Relaxed structures from a DFT study of SiH3 adsorbed on Co/Si-terminated CoSi(100) precovered with 1.9 (EtCp) per nm²

They can include metastable forms and reference structures, such as a clean host or a free molecule. Learned potentials proposed many of the starting structures, and made any amorphous part.

A slab (C21Co64H30Si65), relaxed in rev-vdW-DF2 with the first 64 atoms held:
180
Lattice="12.4992 0 0 0 12.4992 0 0 0 25" pbc="T T F"
Co 0 2.219 6
Co 6.25 2.219 6
Co 3.125 5.344 6
Co 9.374 5.344 6
Co 0 8.469 6
Co 6.25 8.469 6
Co 3.125 11.594 6
Co 9.374 11.594 6
Si 0.983 0 6.055
Si 7.232 0 6.055
Si 4.107 3.125 6.055
Si 10.357 3.125 6.055
Si 0.983 6.25 6.055
Si 7.232 6.25 6.055
Si 4.107 9.374 6.055
Si 10.357 9.374 6.055
Si 4.687 0.58 6.874
Si 10.937 0.58 6.874
Co 2.468 1.562 6.929
Co 8.718 1.562 6.929
Si 1.562 3.704 6.874
Si 7.812 3.704 6.874
Co 5.593 4.687 6.929
Co 11.842 4.687 6.929
Si 4.687 6.829 6.874
Si 10.937 6.829 6.874
Co 2.468 7.812 6.929
Co 8.718 7.812 6.929
Si 1.562 9.954 6.874
Si 7.812 9.954 6.874
Co 5.593 10.937 6.929
Co 11.842 10.937 6.929
Co 4.687 2.468 8.21
Co 10.937 2.468 8.21
Co 1.562 5.593 8.21
Co 7.812 5.593 8.21
Co 4.687 8.718 8.21
Co 10.937 8.718 8.21
Co 1.562 11.842 8.21
Co 7.812 11.842 8.21
Si 0.58 1.562 8.264
Si 6.829 1.562 8.264
Si 3.704 4.687 8.264
Si 9.954 4.687 8.264
Si 0.58 7.812 8.264
Si 6.829 7.812 8.264
Si 3.704 10.937 8.264
Si 9.954 10.937 8.264
Co 5.344 0 9.139
Co 11.594 0 9.139
Si 3.125 0.983 9.084
Si 9.374 0.983 9.084
Co 2.219 3.125 9.139
Co 8.469 3.125 9.139
Si 0 4.107 9.084
Si 6.25 4.107 9.084
Co 5.344 6.25 9.139
Co 11.594 6.25 9.139
Si 3.125 7.232 9.084
Si 9.374 7.232 9.084
Co 2.219 9.374 9.139
Co 8.469 9.374 9.139
Si 0 10.357 9.084
Si 6.25 10.357 9.084
Co 0.015 2.22 10.424
Co 6.258 2.215 10.418
Co 3.121 5.334 10.438
Co 9.383 5.354 10.415
Co 0.006 8.475 10.417
Co 6.275 8.48 10.425
Co 3.148 11.599 10.413
Co 9.402 11.594 10.418
Si 0.983 0.007 10.488
Si 7.238 0.009 10.475
Si 4.103 3.109 10.5
Si 10.351 3.112 10.484
Si 0.979 6.239 10.509
Si 7.236 6.26 10.491
Si 4.118 9.375 10.489
Si 10.357 9.373 10.498
Si 10.95 0.536 11.344
Si 4.702 0.555 11.346
Co 2.469 1.532 11.321
Co 8.709 1.54 11.318
Si 1.571 3.709 11.298
Si 7.809 3.697 11.288
Co 5.599 4.66 11.302
Co 11.845 4.67 11.313
Si 4.704 6.819 11.298
Si 10.942 6.807 11.313
Co 2.496 7.768 11.306
Si 1.585 9.945 11.277
Si 7.855 9.938 11.312
Co 5.607 10.939 11.322
Co 8.732 7.79 11.373
Co 11.862 10.922 11.351
Co 4.696 2.438 12.606
Co 10.924 2.414 12.569
Co 7.855 5.606 12.582
Co 4.767 8.742 12.605
Co 10.938 8.691 12.596
Co 1.63 11.844 12.583
Co 7.877 11.867 12.564
Co 1.642 5.646 12.723
Si 0.571 7.857 12.738
Si 9.982 4.666 12.83
Si 3.744 10.938 12.83
Si 9.972 10.923 12.826
Si 0.586 1.491 12.861
Si 6.838 1.527 12.88
Si 3.759 4.646 12.857
Si 6.886 7.793 12.851
Co 2.165 3.113 13.385
Co 8.435 3.112 13.378
Si 0.023 3.937 13.381
Si 6.325 4.049 13.442
Co 5.36 6.192 13.401
Co 2.238 9.315 13.359
Si 6.393 10.299 13.41
Co 11.676 6.142 13.469
Si 3.265 7.193 13.457
Co 8.493 9.331 13.548
Si 0.138 10.263 13.465
Si 3.137 0.955 13.579
Si 9.378 0.958 13.58
Si 9.464 7.077 13.633
Co 5.42 12.337 13.563
Co 11.654 12.327 13.57
Si 0.909 6.075 14.914
H 11.681 6.315 15.024
H 2.643 3.323 15.378
H 8.77 3.372 15.374
C 9.29 8.701 15.433
C 4.435 12.09 15.392
C 3.315 0.585 15.529
H 10.29 9.121 15.533
H 5.203 9.171 15.545
C 10.703 12.201 15.451
C 9.592 0.709 15.552
C 9.046 7.219 15.563
H 1.306 7.349 15.629
H 4.265 11.032 15.591
C 5.646 0.286 15.66
C 11.921 0.398 15.659
C 8.073 9.375 15.687
H 10.543 11.152 15.691
H 6.59 12.301 15.91
H 0.366 12.412 15.899
H 2.366 0.245 15.959
H 8.642 0.406 16.009
C 11.6 1.772 16.012
C 10.242 1.953 16.009
H 1.106 5.014 15.957
C 7.642 7.129 16.003
H 8.003 10.428 15.967
C 5.305 1.635 16.084
C 3.945 1.798 16.079
H 4.705 4.526 16.126
H 9.782 6.627 16.122
C 7.079 8.374 16.093
H 12.337 2.551 16.213
C 9.49 3.221 16.233
H 10.174 4.085 16.197
H 7.131 6.184 16.189
H 4.711 6.838 16.209
H 6.035 2.404 16.338
C 3.156 3.026 16.347
C 5.686 8.752 16.458
C 3.95 4.211 16.865
H 2.309 2.79 17.019
C 4.818 7.618 16.979
H 3.294 5.069 17.065
H 3.807 7.975 17.227
H 5.718 9.59 17.18
C 8.667 3.238 17.526
H 7.988 2.374 17.579
H 8.063 4.156 17.596
H 4.473 3.955 17.8
H 5.252 7.153 17.878
H 9.33 3.196 18.403

A slab (C21Co64H30Si65), relaxed in rev-vdW-DF2 with the first 64 atoms held:
180
Lattice="12.4992 0 0 0 12.4992 0 0 0 25" pbc="T T F"
Co 0 2.219 6
Co 6.25 2.219 6
Co 3.125 5.344 6
Co 9.374 5.344 6
Co 0 8.469 6
Co 6.25 8.469 6
Co 3.125 11.594 6
Co 9.374 11.594 6
Si 0.983 0 6.055
Si 7.232 0 6.055
Si 4.107 3.125 6.055
Si 10.357 3.125 6.055
Si 0.983 6.25 6.055
Si 7.232 6.25 6.055
Si 4.107 9.374 6.055
Si 10.357 9.374 6.055
Si 4.687 0.58 6.874
Si 10.937 0.58 6.874
Co 2.468 1.562 6.929
Co 8.718 1.562 6.929
Si 1.562 3.704 6.874
Si 7.812 3.704 6.874
Co 5.593 4.687 6.929
Co 11.842 4.687 6.929
Si 4.687 6.829 6.874
Si 10.937 6.829 6.874
Co 2.468 7.812 6.929
Co 8.718 7.812 6.929
Si 1.562 9.954 6.874
Si 7.812 9.954 6.874
Co 5.593 10.937 6.929
Co 11.842 10.937 6.929
Co 4.687 2.468 8.21
Co 10.937 2.468 8.21
Co 1.562 5.593 8.21
Co 7.812 5.593 8.21
Co 4.687 8.718 8.21
Co 10.937 8.718 8.21
Co 1.562 11.842 8.21
Co 7.812 11.842 8.21
Si 0.58 1.562 8.264
Si 6.829 1.562 8.264
Si 3.704 4.687 8.264
Si 9.954 4.687 8.264
Si 0.58 7.812 8.264
Si 6.829 7.812 8.264
Si 3.704 10.937 8.264
Si 9.954 10.937 8.264
Co 5.344 0 9.139
Co 11.594 0 9.139
Si 3.125 0.983 9.084
Si 9.374 0.983 9.084
Co 2.219 3.125 9.139
Co 8.469 3.125 9.139
Si 0 4.107 9.084
Si 6.25 4.107 9.084
Co 5.344 6.25 9.139
Co 11.594 6.25 9.139
Si 3.125 7.232 9.084
Si 9.374 7.232 9.084
Co 2.219 9.374 9.139
Co 8.469 9.374 9.139
Si 0 10.357 9.084
Si 6.25 10.357 9.084
Co 0.013 2.221 10.425
Co 6.26 2.216 10.418
Co 3.122 5.334 10.437
Co 9.384 5.353 10.416
Co 0.005 8.475 10.415
Co 6.274 8.478 10.424
Co 3.147 11.6 10.414
Co 9.402 11.593 10.416
Si 0.983 0.009 10.49
Si 7.238 0.008 10.474
Si 4.104 3.111 10.498
Si 10.351 3.111 10.491
Si 0.979 6.238 10.506
Si 7.238 6.257 10.492
Si 4.118 9.376 10.489
Si 10.356 9.374 10.495
Si 10.948 0.537 11.346
Si 4.701 0.556 11.346
Co 2.469 1.533 11.322
Co 8.712 1.537 11.318
Si 1.569 3.706 11.301
Si 7.813 3.696 11.289
Co 5.603 4.66 11.302
Co 11.845 4.668 11.32
Si 4.705 6.819 11.296
Si 10.942 6.806 11.313
Co 2.496 7.77 11.302
Si 1.586 9.95 11.274
Si 7.85 9.937 11.309
Co 5.603 10.94 11.322
Co 11.863 10.923 11.346
Co 8.733 7.79 11.371
Co 4.698 2.441 12.601
Co 10.924 2.413 12.582
Co 7.862 5.604 12.586
Co 4.765 8.741 12.605
Co 10.936 8.695 12.595
Co 1.632 11.849 12.588
Co 7.874 11.863 12.562
Co 1.645 5.646 12.713
Si 0.57 7.862 12.722
Si 6.883 7.788 12.84
Si 3.743 10.94 12.836
Si 9.967 10.917 12.825
Si 0.587 1.494 12.868
Si 6.84 1.526 12.872
Si 3.76 4.645 12.855
Si 9.988 4.665 12.853
Co 2.165 3.112 13.389
Co 8.436 3.11 13.377
Si 0.025 3.942 13.396
Si 6.327 4.048 13.443
Co 5.36 6.19 13.4
Si 3.263 7.19 13.447
Co 2.237 9.316 13.354
Si 6.382 10.297 13.411
Co 11.687 6.148 13.466
Co 8.471 9.327 13.55
Si 0.136 10.262 13.458
Si 3.146 0.961 13.584
Si 9.377 0.951 13.588
Si 9.479 7.089 13.629
Co 5.422 12.34 13.562
Co 11.655 12.325 13.559
Si 0.935 6.124 14.898
H 11.705 6.332 15.019
C 9.199 8.729 15.447
C 4.461 12.135 15.417
C 10.719 12.145 15.418
C 3.354 0.646 15.547
H 2.525 3.296 15.484
H 8.961 3.473 15.463
C 9.582 0.62 15.554
C 9.063 7.235 15.554
H 1.306 7.417 15.593
H 5.066 8.926 15.588
H 10.163 9.215 15.587
H 4.287 11.079 15.627
C 5.684 0.323 15.65
C 11.917 0.37 15.656
C 7.931 9.306 15.697
H 10.585 11.091 15.653
H 6.626 12.332 15.892
H 0.376 12.403 15.883
H 2.407 0.327 15.999
H 8.638 0.272 15.991
C 5.365 1.686 16.042
C 4.01 1.871 16.044
H 1.169 5.083 15.95
C 7.67 7.031 15.983
H 7.782 10.345 15.996
C 11.556 1.714 16.079
C 10.191 1.847 16.094
H 4.799 6.474 16.079
H 9.84 6.698 16.107
C 7.008 8.225 16.076
H 7.234 6.046 16.153
H 6.105 2.458 16.262
H 12.273 2.492 16.337
C 3.253 3.12 16.328
H 3.925 3.995 16.326
C 9.379 3.049 16.424
C 5.585 8.467 16.457
H 10.941 4.561 16.55
C 4.819 7.223 16.892
H 8.486 2.738 16.997
H 3.775 7.467 17.136
C 10.133 4.144 17.169
H 5.554 9.235 17.253
H 9.458 4.963 17.453
C 2.46 3.054 17.639
H 1.78 2.189 17.651
H 1.86 3.964 17.786
H 5.281 6.752 17.774
H 10.583 3.742 18.09
H 3.147 2.951 18.492
